- ZnGa2Se4 (zinc gallium selenide) [No. 227], under uniaxial strain of -4.5% in the [110] direction, other dimensions fixed: HSE06 calculated band gap 1.13 eV; vs expt.: unstrained ZnGa2Se4 (phase not stated): band gap 2.2 eV (298 K, approximate value)
- CO2 (carbon dioxide) [No. 136]: vdW-DF2 shear modulus (Hill average) 5.95 GPa, Young's modulus (Hill average) 15.77 GPa, elastic constant C11 18.61 GPa, elastic constant C12 12.07 GPa, elastic constant C13 13.85 GPa; vs expt.: CO2 (solid, Pa-3): Young's modulus 13.12 GPa (80 K)
- C3 Ge1 Si2 [No. 8], ε_biax = +0.8% in the (100) plane: PBEsol (remark: doubtful) mean electron mass 0.39 m_e
- Hg3Zn3S4Se2 [P3m1]: B3PW91 calculated band gap 1.05 eV
- Ge1 Si3 Sn1 [No. 12]: PBEsol (remark: doubtful: the gap is so narrow that the bands may be inverted) hole mass (harmonic mean over directions) 0.141 m_e
- Mn1 N2 W1 [No. 194]: r²SCAN (remark: doubtful) elastic constant C33 553.6 GPa, elastic constant C44 62.03 GPa, orbital moment of the most magnetic element 0.006 μB, Poisson's ratio (Hill average) 0.298, longitudinal speed of sound in a polycrystal 6.366 km/s, transverse speed of sound in a polycrystal 3.416 km/s
- Cr1 Ni3 Te4 [No. 160], magnetic ordering: 120° spiral: LDA net moment 0.00 μB/atom
- N2 W1 Zn1 [No. 194]: r2SCAN+SOC calculated band gap 0.49 eV